Simulation summary

formula & system & theory & remark & segregation energy from interstitial solution in bulk ruthenium to the energetically most favourable site (negative if bound) [eV] \\
\hline
O impurity at the (11-24) symmetric tilt boundary with [1-100] tilt axis in hexagonal close-packed Ru & 1 solute atom per 0.65 nm² & RPBE & the same calculation in r2SCAN missed its lab check & -1.83 \\